Calculated properties

- Ga4Sb2AsP (space group P-42m): PET-OMat-S (machine-learned potential) formation energy -0.21 eV/atom